compound & space group & experiment & method & result \\
\hline
Ba(N$_{3}$)$_{2}$ & P2$_{1}$/m & static permittivity 7.7 & DFT (PBE) & static dielectric constant 8 \\
fcc Pb & - & a = 4.95 Å (polycrystal, 298 K, X-ray powder diffraction) & r²SCANh & lattice constant a 4.978 Å \\
inverse spinel Fe$_{2}$TiO$_{4}$ & Imma & Fe2TiO4 (spinel, Fd-3m): bulk modulus 121 GPa & AM05 & bulk modulus 172 GPa \\
α-Al & - & bulk modulus 72.2 GPa (300 K) & optB88-vdW & bulk modulus 70 GPa \\